Calculated properties

With HSE06-D3(BJ)//r²SCAN+rVV10, we obtain for the reaction [C2H3O2]* + Mo(cht)(CO)3 → [C2H3O2]Mo(cht)(CO)2* + CO (Mo(cht)(CO)3 = tricarbonyl(cycloheptatriene)molybdenum) at a full inhibitor layer of acetic acid (bound by AcOH + NH2* → C2H3O2* + NH3; 4.3 per nm²), less one molecule per cell, on a-Si3N4 with 4.3 NH2/nm² and 4.3 NH/nm² (A = 1.16 nm² per cell) (remark: not checked against measurements; an unconfirmed saddle; its edge-sharing tetrahedra may be unusually reactive; one patch of a glass that a learned potential made; the slab has a lower form) an apparent activation energy relative to the separated reactants of 0.80 eV and an E_a from the adsorbed state of 1.69 eV.